formula & space group & case & lab value & theory & remark & result \\
\hline
rock-salt SrSe & Fm-3m & -2.4% biaxial strain in the (001) plane & unstrained SrSe (NaCl structure, Fm-3m): band gap 3.81 eV (2 K, indirect, X-Gamma) & AM05 & - & calculated band gap 2.01 eV \\
trigonal ordered ZnS$_{0.5}$Te$_{0.5}$ & P3m1, no. 156 & - & - & PET-MAD-S 1.6 (machine-learned potential) & - & min. optical phonon freq. at Γ (imag. as negative) 31.05 1/cm \\
trigonal InGa$_{5}$P$_{3}$Sb$_{3}$ & P3m1, no. 156 & - & - & PBEsol+D3(BJ) & doubtful: it includes the strain energy of another functional's geometry & E$_{form}$ -0.09 eV per atom \\
orthorhombic La$_{4}$Cu$_{3}$Ge & Pmm2, no. 25 & (001) plane strained biaxially by +2.4%, remaining dimensions unchanged & - & PET-MAD-S 1.6 (machine-learned potential) & without LO-TO splitting & top zone-centre optical mode 154 1/cm \\